Compound  Space group  System  Theory  Result
Ga2Co3Fe3C  P4mm, no. 99  at 1.5 GPa  rSCAN  DOS near E_F (about ±0.2 eV) 0.548 states/eV per atom; near-E_F spin polarization -16.37 %; maximum local spin moment 2.792 Bohr magnetons
InAlPSb  P3m1  +2% biaxial strain in the (10-10) plane  PW91  DOS near E_F (about ±0.2 eV) 0.083 states/eV per atom; E_strain 7.179 meV/atom; direction-averaged in-plane stress σ_ip (positive for tension) 1.941 GPa
InAg  P4/mmm, no. 123  +3% biaxial strain in the (110) plane, other dimensions held  r²SCAN  DOS near E_F (about ±0.2 eV) 0.330 states/eV per atom; mean carrier speed at the Fermi energy 12.74 10⁵ m/s; E_strain 15.67 meV/atom; direction-averaged in-plane stress σ_ip (positive for tension) 3.732 GPa
WNbS4  P-6m2, no. 187  -  vdW-DF2  DOS near E_F (about ±0.2 eV) 0.525 states/eV per atom
InAu2  P63/mmc, no. 194  on the lattice of Cu2In  optB88-vdW  DOS near E_F (about ±0.2 eV) 0.169 states/eV per atom
δ2-MoN  -  +1.5% biaxial strain in the (0001) plane  vdW-DF-cx  DOS near E_F (about ±0.2 eV) 0.496 states/eV per atom; mean carrier speed at the Fermi energy 6.662 10⁵ m/s
Ga  Fm-3m, no. 225  -  AM05  DOS near E_F (about ±0.2 eV) 0.391 states/eV per atom; mean carrier speed at the Fermi energy 16.26 10⁵ m/s; second-order elastic constant C11 58.25 GPa; second-order elastic constant C12 61.32 GPa; second-order elastic constant C44 11.21 GPa
RuHfCaSrO6  F-43m, no. 216  -  PBEsol  DOS near E_F (about ±0.2 eV) 0.273 states/eV per atom; near-E_F spin polarization -83.01 %; maximum local spin moment 1.391 Bohr magnetons
HfVTiO6  P3m1  at 10 GPa  r2SCAN+rVV10  DOS near E_F (about ±0.2 eV) 0.258 states/eV per atom; near-E_F spin polarization 100 %; maximum local spin moment 1.073 Bohr magnetons
AlIr2W  Fm-3m, no. 225  -  PBEsol  DOS near E_F (about ±0.2 eV) 1.359 states/eV per atom; mean carrier speed at the Fermi energy 2.653 10⁵ m/s
Ni2VSb  Fm-3m  on the lattice of Ni2MnSb  WC  DOS near E_F (about ±0.2 eV) 1.080 states/eV per atom; mean carrier speed at the Fermi energy 2.022 10⁵ m/s; near-E_F spin polarization 58.85 %; maximum local spin moment 1.451 Bohr magnetons
NbVS4  Cmmm, no. 65  at 4 GPa  PBEsol  DOS near E_F (about ±0.2 eV) 0.625 states/eV per atom